Simulation summary

Task: estimate the r2SCAN meta-GGA result for CuCoOS (No. 11).
Answer: formation energy per atom -0.33 eV/atom

Q: What does r2SCAN meta-GGA give for Ca2ScS3 (No. 164)?
A: The λ at the reflectance dip is 560 nm and the R at the reflectance dip is 3 %.

Task: estimate the r2SCAN + SOC result for CsGa2H3P2O10 (P21/c).
Answer: spin-orbit-induced spin splitting in the valence band 0.00 meV, spin-splitting coefficient αVB 0.00 eV Å, spin splitting ΔCB 0.00 meV and SOC-induced spin-splitting parameter α (conduction band) 0.00 eV Å

Task: estimate the r2SCAN meta-GGA result for Sc4Nb2C3Bi3 (No. 15).
Answer: resistivity × MFP, worst axis 59.1 ×10⁻¹⁶ Ω m²